Within DFT-PBEsol, HT-lithium cobalt oxide (remark: doubtful) is found to have a static dielectric constant of 16.

Within DFT-PBEsol, Ca2AsI (R-3m, No. 166) is found to have a static dielectric constant of 13.

ordered Sn0.75Si0.25O2 (Immm, No. 71) was studied in DFT-PBEsol, where its static dielectric constant equals 15.

rock-salt CaS (Fm-3m) was studied in DFT (LDA), where its static dielectric constant equals 11. When it is measured, the static permittivity is 9.3.

AlGa2P2As (I-4m2, No. 119) was studied in DFT-PBEsol, where its static dielectric constant equals 13.

ordered Li2Se0.25S0.75 (Pm-3m, No. 221) was studied in DFT-PBEsol, where its static dielectric constant equals 8.

Within DFT-PBEsol, Ga2AlBN4 (P-42m, No. 111) is found to have a static dielectric constant of 10.

half-Heusler HfPtGe was studied in DFT-PBEsol, where its static dielectric constant equals 20.

ordered Li2Te0.75S0.25 (Pm-3m, No. 221) was studied in DFT-PBEsol, where its static dielectric constant equals 8.

Si2As2O (Cmc21, No. 36) was studied in DFT-PBEsol, where its static dielectric constant equals 12.

BeCdSSe (P3m1, No. 156) was studied in DFT-PBEsol (remark: doubtful), where its static dielectric constant equals 10.

BInN2 (I-42d) was studied in DFT-PBEsol, where its static dielectric constant equals 14.

ordered Sc0.5In0.5N (R-3m, No. 166) was studied in DFT-PBEsol, where its static dielectric constant equals 43.

Within DFT-PBEsol, Si (silicon) (at 4.5 GPa) is found to have a static dielectric constant of 13. When Si (diamond structure, Fd-3m) at ambient pressure is measured, the static permittivity is 11.9 (298 K).

Within DFT-PBEsol, ordered Cd0.5Zn0.5S (P-4m2, No. 115) is found to have a static dielectric constant of 10.

Within DFT-PBEsol, CdPbSe2 (P-4m2, No. 115) (remark: doubtful) is found to have a static dielectric constant of 13.

cubic lithium antimonide was studied in DFT-PBEsol, where its static dielectric constant equals 21.

Within DFT-PBEsol, NaLi2As (Fm-3m) is found to have a static dielectric constant of 16.

Within DFT-PBEsol, ordered Rb0.25Na0.75Br (Pm-3m, No. 221) is found to have a static dielectric constant of 13.

KNa3O2 (Pn-3m) was studied in DFT-PBEsol, where its static dielectric constant equals 11.

Within DFT-PBEsol, K4HF3 (Pm-3m, No. 221) is found to have a static dielectric constant of 6.

ScGaAlN3 (P3m1, No. 156) was studied in DFT-PBEsol, where its static dielectric constant equals 38.

AlBN2 (P3m1, No. 156) was studied in DFT-PBEsol, where its static dielectric constant equals 10.

MgZn2SSe2 (I-4m2, No. 119) was studied in DFT-PBEsol, where its static dielectric constant equals 9.